Relaxed structures from a DFT study of the aqueous oxidation of the Si-H bond of SiH2(OH)-H by peracetic acid; 3 further explicit waters, multistep oxidation

They can include metastable forms and fragments. Learned potentials proposed many of the starting structures.

The reactants' complex (2 C, 14 H, 7 O and 1 Si atoms, singlet), relaxed in B3LYP-D4 in a continuum of water:
24
pbc="F F F"
O -0.404 -1.372 -0.686
Si 0.825 -2.478 -0.696
H 2.146 -1.813 -0.814
O -0.817 -0.003 3.08
O 0.413 0.063 2.353
C 0.425 1.02 1.398
C 1.759 1.083 0.722
O -0.537 1.72 1.151
O -2.241 -1.276 1.302
O -0.635 2.887 -1.374
O -0.473 0.451 -2.594
H -0.541 1.36 -2.203
H 0.677 -3.438 -1.821
H 0.739 -3.207 0.59
H -1.41 -0.535 2.446
H 1.602 1.021 -0.364
H 2.207 2.063 0.948
H 2.428 0.282 1.057
H -1.611 -1.333 0.539
H -2.451 -2.195 1.53
H -0.564 2.589 -0.44
H 0.156 3.426 -1.527
H -0.458 -0.68 -1.412
H -1.237 0.366 -3.185

The products' complex (2 C, 14 H, 7 O and 1 Si atoms, singlet), relaxed in B3LYP-D4 in a continuum of water:
24
pbc="F F F"
O -1.698 -0.337 1.713
Si -0.346 -0.819 2.504
H 1.037 -0.924 0.683
O 1.03 -0.59 1.616
O -0.436 -0.197 -1.976
C 0.073 -1.388 -1.734
C -0.505 -2.476 -2.59
O 0.939 -1.587 -0.881
O -1.782 2.194 0.835
O 2.287 1.791 1.186
O 0.443 1.962 -0.767
H -1.768 0.608 1.4
H -0.555 -2.255 2.792
H -0.112 -0.044 3.744
H 1.93 0.911 1.457
H -0.384 -2.216 -3.652
H -1.586 -2.551 -2.391
H -0.02 -3.435 -2.374
H -1.023 2.208 0.204
H -2.566 2.376 0.295
H 1.199 1.954 -0.118
H 3.202 1.622 0.913
H 0.654 2.644 -1.423
H -0.014 0.547 -1.437

An intermediate (2 C, 14 H, 7 O and 1 Si atoms, singlet), relaxed in B3LYP-D4 in a continuum of water:
24
pbc="F F F"
O 2.417 0.531 -1.535
Si 0.89 1.17 -0.827
H 0.129 -0.099 -1.016
O -0.532 1.842 0.237
O -1.794 1.706 -0.448
C -2.566 0.732 0.04
C -3.872 0.643 -0.692
O -2.246 0.009 0.972
O 1.407 -2.24 1.237
O 0.073 -0.4 2.343
O 3.36 -1.298 0.059
H 0.829 -2.687 0.594
H 0.644 2.19 -1.886
H 1.64 1.532 0.412
H 2.321 0.185 -2.435
H -3.964 -0.368 -1.117
H -3.951 1.393 -1.489
H -4.688 0.781 0.034
H 2.26 -1.838 0.7
H 0.853 -1.465 1.67
H -0.705 -0.129 1.793
H 0.622 0.397 2.418
H 3.831 -1.98 -0.447
H 3.042 -0.607 -0.616

An intermediate (2 C, 14 H, 7 O and 1 Si atoms, singlet), relaxed in B3LYP-D4 in a continuum of water:
24
pbc="F F F"
O 1.815 2.191 1.056
Si 0.191 1.563 -0.089
H -0.565 1.843 1.148
O -1.351 1.082 -0.872
O -1.095 0.651 -2.222
C -1.283 -0.672 -2.398
C -1.06 -1.058 -3.829
O -1.599 -1.433 -1.503
O 1.961 0.649 3.177
O 0.736 -1.622 2.348
O -1.759 -1.256 1.278
H 1.941 1.617 1.878
H 0.576 2.66 -1
H 0.909 0.286 -0.277
H 2.668 2.189 0.59
H -2.007 -1.453 -4.228
H -0.314 -1.866 -3.858
H -0.725 -0.21 -4.439
H 1.521 -0.203 2.912
H 2.864 0.403 3.431
H -0.169 -1.478 1.969
H 0.615 -2.288 3.042
H -1.714 -1.167 0.3
H -2.157 -0.428 1.587
